Computed values

formula	space group	system	functional	remark	result	lab value
Ga₄NP₂As	R3m	-	GGA-PBEsol	without LO-TO splitting	top zone-centre optical mode 578 cm⁻¹	-
TaW₂Mo	Imm2	-	GGA-PBEsol	-	bulk modulus K 284 GPa	-
hexagonal GeSb4Te7	P-3m1	+0.8% uniaxial strain along [1-100]	HISS	-	calculated electronic band gap 0.6 eV	GeSb4Te7 (amorphous): optical gap 0.5 eV (film, optical transmission)
BeCdSSe	Pmc2₁	-	MS0	-	calculated electronic band gap 2.5 eV	-
BaSrZr₂O₆	Imm2	cell parameters taken from BaSrPb₂O₆	MACE-MPA-0 (machine-learned potential)	without LO-TO splitting	top zone-centre optical mode 681 cm⁻¹	-
Sr₂RuCdO₆	C2/m	-	MACE-MPA-0 (machine-learned potential)	-	ΔE_f -1.9 eV atom⁻¹	-
SrNi₂Al	R-3m	-	GGA-PBEsol	-	bulk resistivity × MFP, directional mean 12.16 10⁻¹⁶ Ω m²; bulk resistivity × MFP, basal plane 8.835 10⁻¹⁶ Ω m²; c-axis resistivity–mean free path product 49.31 10⁻¹⁶ Ω m²; Poisson's ratio (Hill) 0.300; polycrystalline longitudinal sound velocity 4.738 km/s; transverse acoustic velocity v_T in polycrystalline form 2.533 km/s	-
NbS	P-6m2	-	PBEsol+SOC	-	average DOS within approximately ±0.2 eV of the Fermi level 0.596 states/eV per atom; average electron speed at the Fermi level 5.842 10⁵ m/s	-